{"compound": "second intermediate in Ga–As bond cleavage of Ga(OH)₂(H₂O)-AsH₂ (GaAs cluster model) by HF in water", "system": "1 further explicit water, etchant at 1 mol/L, a path on which the metal first binds the new group; at this point: with the bond whole and a new group other than water on the metal", "method": "ωB97M-V/SMD//B3LYP-D4", "Ga-As Wiberg bond order (bond to the leaving group)": 0.68, "intrinsic atomic orbital charge on the central Ga [e]": 1.25, "intrinsic atomic orbital charge on the leaving As [e]": 0.39, "Ga-F Wiberg bond order (new bond)": 0.57}